Relaxed structures from a DFT study of SiMe3(NHSiMe3) adsorbed on chlorinated rutile TiO2(110), with 2.6 terminal Cl and 2.6 bridging Cl per nm²

They can include metastable forms and reference structures, such as a clean host or a free molecule. Learned potentials proposed many of the starting structures, and made any amorphous part.

A slab (C6Cl6H31NO75Si2Ti36), relaxed in r2SCAN+rVV10 with the first 54 atoms held:
157
Lattice="10.9719 0 0 3.3121 10.4601 0 0 0 35" pbc="T T F"
H 0.694 0.504 5
H 3.074 2.247 5
H 5.455 3.991 5
H 7.835 5.734 5
H 10.216 7.477 5
H 12.597 9.221 5
H 6.2 1.511 5.433
O 2.484 1.582 5.391
O 4.865 3.325 5.391
H 8.581 3.255 5.433
H 10.962 4.998 5.433
O 7.245 5.068 5.391
H 2.371 6.741 5.433
O 9.626 6.812 5.391
H 4.751 8.485 5.433
O 12.007 8.555 5.391
H 7.132 10.228 5.433
O 3.415 10.299 5.391
O 6.676 0.872 6.001
O 9.057 2.615 6.001
O 11.438 4.358 6.001
O 2.846 6.102 6.001
O 5.227 7.845 6.001
O 7.608 9.588 6.001
Ti 0 0 7.27
Ti 5.486 0 7.27
O 9.032 0.152 7.27
O 4.321 1.591 7.27
Ti 2.381 1.743 7.27
Ti 7.867 1.743 7.27
O 11.413 1.895 7.27
O 6.701 3.335 7.27
Ti 4.761 3.487 7.27
Ti 10.247 3.487 7.27
O 2.821 3.639 7.27
O 9.082 5.078 7.27
Ti 1.656 5.23 7.27
Ti 7.142 5.23 7.27
O 5.202 5.382 7.27
O 11.463 6.821 7.27
Ti 4.037 6.973 7.27
Ti 9.523 6.973 7.27
O 7.583 7.125 7.27
O 2.871 8.565 7.27
Ti 6.417 8.717 7.27
Ti 11.903 8.717 7.27
O 9.963 8.869 7.27
O 5.252 10.308 7.27
O 6.676 0.872 8.538
O 9.057 2.615 8.538
O 11.438 4.358 8.538
O 2.846 6.102 8.538
O 5.227 7.845 8.538
O 7.608 9.588 8.538
O 2.419 1.745 9.296
O 4.764 3.457 9.294
O 7.164 5.218 9.275
O 9.553 6.974 9.292
O 11.906 8.702 9.284
O 3.337 10.457 9.268
Ti 5.91 4.31 10.444
Ti 13.103 9.569 10.375
O 8.628 0.709 10.532
Ti 1.292 0.925 10.482
O 10.999 2.453 10.533
Ti 9.072 2.621 10.55
O 7.138 2.751 10.544
O 2.418 4.203 10.54
O 9.504 4.49 10.541
O 4.801 5.947 10.524
Ti 8.366 6.121 10.472
O 11.895 6.248 10.536
O 7.182 7.688 10.529
O 3.298 7.992 10.532
O 9.566 9.437 10.548
Ti 7.611 9.59 10.529
O 5.688 9.732 10.537
Ti 6.697 0.85 10.569
O 4.765 1.009 10.571
Ti 11.464 4.347 10.592
Ti 2.858 6.096 10.551
Ti 5.237 7.832 10.646
Ti 10.681 7.789 10.636
Ti 3.6 2.62 10.73
O 2.381 1.722 11.84
O 4.802 3.5 11.835
O 7.165 5.217 11.768
O 9.529 6.96 11.823
O 11.926 8.72 11.835
O 3.312 10.449 11.764
O 11.464 4.364 12.5
O 2.853 6.096 12.495
O 5.236 7.839 12.538
O 7.611 9.568 12.507
O 6.715 0.87 12.58
O 9.066 2.593 12.563
Ti 7.16 5.223 13.536
Ti 3.335 10.45 13.527
Ti 7.891 1.755 13.686
Ti 11.904 8.726 13.671
O 11.411 1.864 13.814
O 6.752 3.344 13.839
O 9.079 5.068 13.824
O 5.26 5.394 13.791
Ti 3.945 6.896 13.793
O 7.57 7.084 13.818
O 2.892 8.585 13.823
Ti 6.48 8.732 13.817
O 5.223 10.278 13.818
O 9.068 0.149 13.861
O 4.336 1.598 13.871
O 2.854 3.6 13.866
Ti 10.398 3.577 13.852
O 11.47 6.857 13.891
O 9.993 8.86 13.859
Ti 8.688 10.4 13.879
Ti 2.372 1.726 14.039
Ti 4.784 3.507 14.018
Ti 1.697 5.229 13.957
Ti 9.533 6.953 14.033
O 11.476 4.367 15.03
O 2.878 6.096 15.013
O 7.589 9.559 14.998
Cl 6.661 0.816 15.649
Cl 9.122 2.639 15.65
Cl 5.232 7.827 15.666
H 12.798 7.881 16.119
H 11.252 8.836 16.105
Cl 4.906 3.681 16.225
H 12.838 9.684 16.181
Cl 2.235 1.614 16.252
Cl 9.38 6.906 16.251
C 12.286 8.783 16.459
H 10.984 4.477 17.428
H 2.91 5.777 17.52
Si 12.21 8.736 18.361
H 8.178 0.648 18.481
C 10.953 4.423 18.518
H 3.675 8.238 18.458
H 3.118 4.408 18.6
C 2.851 5.468 18.567
H 10.103 10.027 18.578
H 3.353 9.955 18.669
H 11.232 3.406 18.81
H 9.918 4.584 18.831
N 11.516 7.276 18.943
C 3.001 8.953 18.931
C 11.138 10.163 18.902
H 3.611 6.013 19.131
H 10.511 7.347 19.056
Si 12.112 5.674 19.28
H 3.089 8.839 20.014
H 11.138 10.258 19.991
C 12.179 5.395 21.129
H 1.571 4.393 21.367
H 11.191 5.505 21.583
H 12.844 6.116 21.61

A slab (C6Cl6H31NO75Si2Ti36), relaxed in r2SCAN+rVV10 with the first 54 atoms held:
157
Lattice="10.9719 0 0 3.3121 10.4601 0 0 0 35" pbc="T T F"
H 0.694 0.504 5
H 3.074 2.247 5
H 5.455 3.991 5
H 7.835 5.734 5
H 10.216 7.477 5
H 12.597 9.221 5
H 6.2 1.511 5.433
O 2.484 1.582 5.391
O 4.865 3.325 5.391
H 8.581 3.255 5.433
H 10.962 4.998 5.433
O 7.245 5.068 5.391
H 2.371 6.741 5.433
O 9.626 6.812 5.391
H 4.751 8.485 5.433
O 12.007 8.555 5.391
H 7.132 10.228 5.433
O 3.415 10.299 5.391
O 6.676 0.872 6.001
O 9.057 2.615 6.001
O 11.438 4.358 6.001
O 2.846 6.102 6.001
O 5.227 7.845 6.001
O 7.608 9.588 6.001
Ti 0 0 7.27
Ti 5.486 0 7.27
O 9.032 0.152 7.27
O 4.321 1.591 7.27
Ti 2.381 1.743 7.27
Ti 7.867 1.743 7.27
O 11.413 1.895 7.27
O 6.701 3.335 7.27
Ti 4.761 3.487 7.27
Ti 10.247 3.487 7.27
O 2.821 3.639 7.27
O 9.082 5.078 7.27
Ti 1.656 5.23 7.27
Ti 7.142 5.23 7.27
O 5.202 5.382 7.27
O 11.463 6.821 7.27
Ti 4.037 6.973 7.27
Ti 9.523 6.973 7.27
O 7.583 7.125 7.27
O 2.871 8.565 7.27
Ti 6.417 8.717 7.27
Ti 11.903 8.717 7.27
O 9.963 8.869 7.27
O 5.252 10.308 7.27
O 6.676 0.872 8.538
O 9.057 2.615 8.538
O 11.438 4.358 8.538
O 2.846 6.102 8.538
O 5.227 7.845 8.538
O 7.608 9.588 8.538
O 2.419 1.745 9.297
O 4.764 3.456 9.295
O 7.165 5.218 9.275
O 9.552 6.974 9.293
O 11.907 8.701 9.284
O 3.338 10.457 9.268
Ti 5.908 4.312 10.445
Ti 13.102 9.57 10.374
O 8.628 0.709 10.531
Ti 1.295 0.923 10.482
O 10.999 2.452 10.533
O 7.138 2.751 10.545
O 2.418 4.203 10.54
O 9.504 4.489 10.541
O 4.801 5.947 10.523
Ti 8.368 6.116 10.473
O 11.895 6.247 10.536
O 7.183 7.688 10.529
O 3.298 7.993 10.533
O 9.566 9.437 10.548
Ti 7.613 9.585 10.529
O 5.689 9.732 10.538
Ti 6.694 0.852 10.569
O 4.766 1.009 10.573
Ti 9.072 2.619 10.55
Ti 11.466 4.343 10.59
Ti 2.856 6.098 10.551
Ti 5.237 7.831 10.647
Ti 10.68 7.787 10.635
Ti 3.601 2.62 10.732
O 2.382 1.721 11.841
O 4.802 3.501 11.836
O 7.164 5.218 11.77
O 9.53 6.959 11.824
O 11.925 8.721 11.835
O 3.31 10.45 11.764
O 11.465 4.362 12.498
O 2.855 6.095 12.493
O 5.239 7.836 12.538
O 7.614 9.566 12.509
O 6.716 0.869 12.582
O 9.064 2.591 12.564
Ti 7.161 5.223 13.539
Ti 3.336 10.451 13.526
Ti 7.891 1.753 13.689
Ti 11.906 8.724 13.668
O 11.412 1.863 13.814
O 6.751 3.344 13.847
O 9.08 5.067 13.823
O 5.262 5.394 13.796
Ti 3.945 6.896 13.796
O 7.574 7.082 13.829
O 2.891 8.584 13.824
Ti 6.481 8.73 13.817
O 5.223 10.275 13.812
O 9.068 0.149 13.865
O 4.339 1.598 13.873
O 2.855 3.597 13.866
Ti 10.4 3.576 13.851
O 11.473 6.856 13.887
O 9.994 8.858 13.867
Ti 8.689 10.398 13.882
Ti 2.376 1.722 14.036
Ti 4.785 3.509 14.028
Ti 1.7 5.226 13.951
Ti 9.538 6.95 14.039
O 11.475 4.367 15.026
O 2.878 6.094 15.009
O 7.588 9.559 15
Cl 6.659 0.819 15.652
Cl 9.124 2.64 15.652
Cl 5.228 7.832 15.668
H 11.275 8.887 16.132
Cl 2.237 1.597 16.248
Cl 4.885 3.689 16.236
H 12.755 7.838 16.174
H 12.911 9.634 16.164
Cl 9.41 6.886 16.26
C 12.306 8.784 16.484
H 12.436 5.004 17.206
H 2.889 5.786 17.89
C 2.028 5.157 18.129
H 8.523 0.823 18.385
H 2.42 4.183 18.436
Si 12.247 8.834 18.386
H 3.601 9.65 18.503
H 10.329 10.393 18.59
H 9.824 4.797 18.656
H 3.568 7.901 18.688
C 11.385 10.413 18.872
N 11.396 7.49 19.036
C 3.05 8.823 18.959
H 10.393 7.616 19.073
Si 11.904 5.876 19.456
C 10.355 4.844 19.61
H 10.599 3.821 19.904
H 8.127 0.106 19.952
H 3.111 8.937 20.044
H 9.669 5.246 20.36
H 2.776 6.489 21.004
C 1.865 5.89 21.077
H 2.16 4.879 21.369
H 12.227 6.309 21.881

A slab (C6Cl6H31NO75Si2Ti36), relaxed in r2SCAN+rVV10 with the first 54 atoms held:
157
Lattice="10.9719 0 0 3.3121 10.4601 0 0 0 35" pbc="T T F"
H 0.694 0.504 5
H 3.074 2.247 5
H 5.455 3.991 5
H 7.835 5.734 5
H 10.216 7.477 5
H 12.597 9.221 5
H 6.2 1.511 5.433
O 2.484 1.582 5.391
O 4.865 3.325 5.391
H 8.581 3.255 5.433
H 10.962 4.998 5.433
O 7.245 5.068 5.391
H 2.371 6.741 5.433
O 9.626 6.812 5.391
H 4.751 8.485 5.433
O 12.007 8.555 5.391
H 7.132 10.228 5.433
O 3.415 10.299 5.391
O 6.676 0.872 6.001
O 9.057 2.615 6.001
O 11.438 4.358 6.001
O 2.846 6.102 6.001
O 5.227 7.845 6.001
O 7.608 9.588 6.001
Ti 0 0 7.27
Ti 5.486 0 7.27
O 9.032 0.152 7.27
O 4.321 1.591 7.27
Ti 2.381 1.743 7.27
Ti 7.867 1.743 7.27
O 11.413 1.895 7.27
O 6.701 3.335 7.27
Ti 4.761 3.487 7.27
Ti 10.247 3.487 7.27
O 2.821 3.639 7.27
O 9.082 5.078 7.27
Ti 1.656 5.23 7.27
Ti 7.142 5.23 7.27
O 5.202 5.382 7.27
O 11.463 6.821 7.27
Ti 4.037 6.973 7.27
Ti 9.523 6.973 7.27
O 7.583 7.125 7.27
O 2.871 8.565 7.27
Ti 6.417 8.717 7.27
Ti 11.903 8.717 7.27
O 9.963 8.869 7.27
O 5.252 10.308 7.27
O 6.676 0.872 8.538
O 9.057 2.615 8.538
O 11.438 4.358 8.538
O 2.846 6.102 8.538
O 5.227 7.845 8.538
O 7.608 9.588 8.538
O 2.419 1.746 9.297
O 4.763 3.458 9.295
O 7.164 5.219 9.277
O 9.55 6.973 9.293
O 11.906 8.702 9.283
O 3.338 10.459 9.267
Ti 5.905 4.312 10.448
Ti 13.102 9.574 10.372
O 8.629 0.71 10.532
Ti 1.296 0.923 10.483
O 11 2.454 10.536
O 7.137 2.752 10.542
O 2.418 4.204 10.542
O 9.505 4.491 10.541
O 4.8 5.947 10.526
Ti 8.364 6.114 10.472
O 11.894 6.249 10.536
O 7.182 7.688 10.531
O 3.297 7.993 10.532
O 9.566 9.437 10.547
Ti 7.613 9.584 10.53
O 5.689 9.732 10.537
Ti 6.691 0.855 10.568
O 4.765 1.01 10.57
Ti 9.071 2.62 10.552
Ti 11.465 4.343 10.595
Ti 2.854 6.099 10.554
Ti 5.235 7.832 10.648
Ti 10.678 7.788 10.629
Ti 3.6 2.621 10.731
O 2.382 1.723 11.841
O 4.802 3.501 11.837
O 7.164 5.216 11.772
O 9.531 6.96 11.826
O 11.926 8.718 11.829
O 3.313 10.447 11.763
O 11.465 4.369 12.503
O 2.853 6.097 12.499
O 5.235 7.839 12.539
O 7.612 9.57 12.507
O 6.711 0.874 12.576
O 9.062 2.599 12.561
Ti 7.16 5.223 13.54
Ti 3.335 10.452 13.526
Ti 7.89 1.754 13.684
Ti 11.91 8.726 13.657
O 9.066 0.152 13.845
O 11.409 1.866 13.808
O 6.749 3.346 13.849
O 9.078 5.072 13.827
O 5.26 5.394 13.801
Ti 3.946 6.894 13.798
O 7.572 7.086 13.818
O 2.888 8.587 13.827
Ti 6.478 8.739 13.816
O 5.223 10.279 13.812
O 4.337 1.601 13.877
O 2.856 3.603 13.872
Ti 10.398 3.581 13.852
O 11.469 6.86 13.893
O 9.995 8.86 13.856
Ti 8.69 10.404 13.881
Ti 2.37 1.731 14.038
Ti 4.785 3.507 14.034
Ti 1.696 5.233 13.969
Ti 9.53 6.961 14.02
O 11.472 4.367 15.034
O 2.878 6.103 15.019
O 7.588 9.562 15
Cl 6.674 0.801 15.639
Cl 9.124 2.633 15.646
Cl 5.236 7.832 15.666
H 11.418 8.537 16.032
Cl 2.221 1.602 16.245
Cl 4.889 3.676 16.245
H 12.612 9.877 16.184
Cl 9.378 6.91 16.253
H 13.162 8.165 16.293
C 12.354 8.866 16.502
H 4.564 0.819 17.944
H 7.279 2.342 18.061
H 9.682 9.108 18.084
Si 11.972 8.92 18.361
H 11.323 6.532 18.524
N 10.412 9.613 18.576
H 10.026 0.511 18.679
H 13.052 6.734 18.803
C 4.665 0.626 19.015
C 12.07 7.171 19
C 7.346 2.086 19.121
H 3.283 9.512 19.054
C 13.276 9.99 19.155
H 7.424 10.171 19.243
H 8.402 2.056 19.396
Si 6.462 0.483 19.5
H 4.174 1.448 19.541
H 6.887 2.904 19.684
H 11.895 7.142 20.078
H 13.095 10.141 20.222
C 6.619 0.15 21.335
H 7.663 0.016 21.628
H 9.391 9.704 21.618
H 6.22 0.98 21.925

A slab (C6Cl6H31NO75Si2Ti36), relaxed in r2SCAN+rVV10 with the first 54 atoms held:
157
Lattice="10.9719 0 0 3.3121 10.4601 0 0 0 35" pbc="T T F"
H 0.694 0.504 5
H 3.074 2.247 5
H 5.455 3.991 5
H 7.835 5.734 5
H 10.216 7.477 5
H 12.597 9.221 5
H 6.2 1.511 5.433
O 2.484 1.582 5.391
O 4.865 3.325 5.391
H 8.581 3.255 5.433
H 10.962 4.998 5.433
O 7.245 5.068 5.391
H 2.371 6.741 5.433
O 9.626 6.812 5.391
H 4.751 8.485 5.433
O 12.007 8.555 5.391
H 7.132 10.228 5.433
O 3.415 10.299 5.391
O 6.676 0.872 6.001
O 9.057 2.615 6.001
O 11.438 4.358 6.001
O 2.846 6.102 6.001
O 5.227 7.845 6.001
O 7.608 9.588 6.001
Ti 0 0 7.27
Ti 5.486 0 7.27
O 9.032 0.152 7.27
O 4.321 1.591 7.27
Ti 2.381 1.743 7.27
Ti 7.867 1.743 7.27
O 11.413 1.895 7.27
O 6.701 3.335 7.27
Ti 4.761 3.487 7.27
Ti 10.247 3.487 7.27
O 2.821 3.639 7.27
O 9.082 5.078 7.27
Ti 1.656 5.23 7.27
Ti 7.142 5.23 7.27
O 5.202 5.382 7.27
O 11.463 6.821 7.27
Ti 4.037 6.973 7.27
Ti 9.523 6.973 7.27
O 7.583 7.125 7.27
O 2.871 8.565 7.27
Ti 6.417 8.717 7.27
Ti 11.903 8.717 7.27
O 9.963 8.869 7.27
O 5.252 10.308 7.27
O 6.676 0.872 8.538
O 9.057 2.615 8.538
O 11.438 4.358 8.538
O 2.846 6.102 8.538
O 5.227 7.845 8.538
O 7.608 9.588 8.538
O 2.42 1.744 9.296
O 4.766 3.454 9.295
O 7.166 5.217 9.275
O 9.554 6.973 9.292
O 11.908 8.7 9.284
O 3.339 10.455 9.268
Ti 5.914 4.306 10.444
Ti 13.106 9.564 10.375
O 8.629 0.708 10.529
Ti 1.292 0.927 10.481
O 11 2.452 10.53
Ti 9.07 2.62 10.549
O 7.139 2.749 10.547
O 2.418 4.2 10.538
O 9.505 4.487 10.544
O 4.803 5.945 10.521
Ti 2.861 6.087 10.55
Ti 8.364 6.125 10.473
O 11.896 6.247 10.539
O 7.184 7.688 10.526
O 3.3 7.991 10.536
O 9.567 9.436 10.547
Ti 7.608 9.591 10.529
O 5.689 9.731 10.54
Ti 6.702 0.841 10.572
O 4.767 1.008 10.575
Ti 11.46 4.346 10.592
Ti 5.236 7.829 10.646
Ti 10.683 7.784 10.637
Ti 3.603 2.618 10.732
O 2.382 1.72 11.841
O 4.803 3.499 11.837
O 7.166 5.217 11.77
O 9.528 6.96 11.822
O 11.924 8.722 11.836
O 14.278 10.456 11.763
O 11.467 4.357 12.498
O 2.86 6.087 12.489
O 5.247 7.83 12.537
O 7.617 9.563 12.509
O 6.724 0.863 12.586
O 9.068 2.582 12.567
Ti 7.164 5.22 13.538
Ti 3.333 10.453 13.525
Ti 7.899 1.748 13.693
Ti 11.911 8.711 13.672
O 11.416 1.861 13.817
O 6.754 3.339 13.845
O 9.084 5.066 13.824
O 5.266 5.389 13.795
Ti 3.948 6.891 13.791
O 7.577 7.079 13.831
O 2.901 8.577 13.8
Ti 6.481 8.729 13.816
O 5.224 10.271 13.81
O 9.072 0.138 13.888
O 4.343 1.593 13.871
O 2.858 3.592 13.866
Ti 10.404 3.574 13.858
Ti 1.704 5.217 13.948
O 11.47 6.846 13.876
O 10 8.857 13.871
Ti 8.695 10.39 13.883
Ti 2.381 1.717 14.036
Ti 4.79 3.503 14.022
Ti 9.537 6.948 14.044
O 11.482 4.365 15.03
O 2.88 6.092 15.004
O 7.59 9.555 15
Cl 9.123 2.644 15.649
Cl 6.651 0.824 15.663
Cl 5.227 7.829 15.666
H 13.223 9.076 16.041
H 11.415 9.198 16.122
Cl 2.245 1.59 16.248
Cl 4.887 3.688 16.234
Cl 9.411 6.896 16.262
H 12.253 7.592 16.255
C 12.308 8.661 16.462
H 2.424 5.254 17.218
H 10.424 0.587 18.086
H 11.909 5.524 18.129
H 8.693 0.884 18.212
C 1.986 5.23 18.217
H 5.177 6.007 18.328
Si 12.481 8.918 18.338
C 9.511 0.271 18.598
H 2.001 4.19 18.557
H 10.05 8.936 18.752
N 2.839 7.988 18.907
H 3.73 8.467 18.875
H 10.701 7.333 19.073
C 10.902 8.401 19.179
C 4.769 5.871 19.333
Si 2.956 6.316 19.387
H 4.927 4.826 19.613
H 9.627 0.5 19.66
H 5.353 6.487 20.022
H 10.947 8.631 20.246
C 2.294 6.085 21.121
H 12.207 6.348 21.179
H 2.394 5.047 21.447
H 2.831 6.714 21.835
